Task: estimate the PBEsol result for a neutral Cd vacancy defect (v_Cd) in tetragonal ordered Cd0.5Zn0.5O (space group P4/mmm) (32 atoms/cell) (remark: doubtful).
Answer: DOS within ~0.4 eV of E_F 0.259 states/eV per atom

Q: What does PBEsol give for Ga-site Li (Li_Ga) in hexagonal GaCo3 (space group P6_3/mmc) (substituted fraction x = 1/6)?
A: The DOS within ~0.4 eV of E_F is 1.288 states/eV per atom, the spin polarization ratio near the Fermi energy is -67.34 %, the total magnetization of the cell is 23.89 μB and the max. atomic spin moment m_s is 1.399 μB.